DFT results

At the PET-MAD-S 1.6+D3(BJ) (machine-learned potential) level, monoclinic NO2 (P21/c) shows a lowest optical phonon at the zone centre (negative if imaginary) of 45.35 cm⁻¹.
At the r2SCAN level, CdHg4Se3Te2 (Imm2) ((001)-plane biaxial strain: -0.8%) shows a volume of 31.7 Å³ per atom.